[HSE12+SOC] IrRhGe4 in I41/amd: density of states within about 0.4 eV of the Fermi level = 0.303 states/eV per atom